With LAK on r²SCAN geometries, we obtain for an O atom (bonded to 1 In, 1 Ga and 1 Zn; 3.74 Å from the defect) at an O vacancy (charge 0; the missing O was bonded to 1 In and 3 Zn; nearest metals Zn at 1.6 Å, In at 1.6 Å, Zn at 2.3 Å, Zn at 3.0 Å and Zn at 3.1 Å) in amorphous InGaZnO4 of low density (4.75 g/cm³) (remark: such values missed their lab check; a learned potential made the glass; includes a lasting rearrangement of the glass) a ¹⁷O NMR quadrupolar coupling parameter C_Q of 4.56 MHz.